DFT results

We ran r2SCAN on Y3Cu2Ag4 (space group C2/m) and found that its resistivity times mean free path along worst axis is 24.4 ×10⁻¹⁶ Ω m².

When CeNiRuGe2 (space group P4/nmm) is calculated with r2SCAN, the resistivity times mean free path along worst axis is 59.6 ×10⁻¹⁶ Ω m².

When Sr4PtAg (space group P4/mmm) is calculated with r2SCAN, the resistivity times mean free path along worst axis is 26.7 ×10⁻¹⁶ Ω m².

We ran r2SCAN on CaMg2Zn10 (space group Fmmm) and found that its resistivity times mean free path along worst axis is 15.0 ×10⁻¹⁶ Ω m².

We ran r2SCAN on ordered RuGa0.75Al0.25 (space group Pmmm) and found that its resistivity times mean free path along worst axis is 7.83 ×10⁻¹⁶ Ω m².

We ran r2SCAN on Ni4Cu (space group Immm) and found that its resistivity times mean free path along worst axis is 9.48 ×10⁻¹⁶ Ω m² and its spin polarisation of current is 61 %.

When nickel selenide (NiSe) (space group R3m) is calculated with r2SCAN, the resistivity times mean free path along worst axis is 80.6 ×10⁻¹⁶ Ω m².

We ran r2SCAN on Sr2Mg4InGe3 (space group P-4m2) and found that its resistivity times mean free path along worst axis is 349 ×10⁻¹⁶ Ω m².

When V4Rh5Pt4 (space group I4/m) is calculated with r2SCAN, the resistivity times mean free path along worst axis is 18.4 ×10⁻¹⁶ Ω m² and the spin polarisation of current is -5 %.

We ran r2SCAN on Hf2In2C (space group R-3m) and found that its resistivity times mean free path along worst axis is 61.6 ×10⁻¹⁶ Ω m².

We ran r2SCAN on BaCaMg10 (space group Pmmm) and found that its resistivity times mean free path along worst axis is 19.9 ×10⁻¹⁶ Ω m².

We ran r2SCAN on Cr2FeGe (space group Ama2) and found that its resistivity times mean free path along worst axis is 28.2 ×10⁻¹⁶ Ω m².

We ran r2SCAN on V2CrNi6 (space group C2/m) and found that its resistivity times mean free path along worst axis is 22.5 ×10⁻¹⁶ Ω m².

When CaLa4P5 (space group Immm) is calculated with r2SCAN+rVV10, the resistivity times mean free path along worst axis is 42.4 ×10⁻¹⁶ Ω m².

We ran r2SCAN on TbOs2 (space group P63/mmc) and found that its resistivity times mean free path along worst axis is 12.3 ×10⁻¹⁶ Ω m².

When LiCaAlSi2 (space group I-4m2) is calculated with r2SCAN, the resistivity times mean free path along worst axis is 30.9 ×10⁻¹⁶ Ω m².

When Sr4Zn3Si5 (space group P-6m2) is calculated with r2SCAN, the resistivity times mean free path along worst axis is 664 ×10⁻¹⁶ Ω m².

When Y5Sn11 (space group Immm) is calculated with r2SCAN, the resistivity times mean free path along worst axis is 48.6 ×10⁻¹⁶ Ω m².

We ran r2SCAN on Cr2MnIrN (space group Pmm2) and found that its resistivity times mean free path along worst axis is 36.0 ×10⁻¹⁶ Ω m².

When La3Mg2Au3In (space group Amm2) is calculated with r2SCAN, the resistivity times mean free path along worst axis is 37.9 ×10⁻¹⁶ Ω m².

We ran r2SCAN on Sc2Ti4Si3N3 (space group C2/c) and found that its resistivity times mean free path along worst axis is 30.9 ×10⁻¹⁶ Ω m².

When Sr3In2Ge (space group Cmcm) is calculated with r2SCAN, the resistivity times mean free path along worst axis is 167 ×10⁻¹⁶ Ω m².

We ran r2SCAN on ScTi3Fe8 (space group R3m) and found that its resistivity times mean free path along worst axis is 16.1 ×10⁻¹⁶ Ω m² and its spin polarisation of current is 14 %.

When AuIn2Te (space group Pmn21) is calculated with r2SCAN+rVV10, the resistivity times mean free path along worst axis is 57.2 ×10⁻¹⁶ Ω m².